First-principles data

## amorphous SiO2 with 4.1×10¹⁴ OH/cm², tricarbonyl(cycloheptatriene)molybdenum adsorbed on a full inhibitor layer of acetic acid (bound by AcOH + OH* → C2H3O2* + H2O; 3.4 per nm²), less one molecule per cell,, 1.45 nm² cell, gas at 10 Pa
transition-state theory on rev-vdW-DF2//r2SCAN+rVV10 results
remark: not checked against measurements; one patch of a glass that a learned potential made; the slab has a lower form; with estimated vibrations
log10 of the equilibrium fractional coverage of the molecular (non-dissociated) precursor state at 250 °C, ignoring its reactions: -8.2